Computed values

formula  case  theory  net spin magnetization summed over all N sites [electrons]  net spin magnetization summed over all O sites [electrons]  net spin magnetization summed over all Si sites [electrons]
β-silicon nitride  O at an interstitial site, spin-1/2 center with charge +1 and roughly C1 symmetry  r2SCAN on HSE06 geometries  0.77  0.21  0.02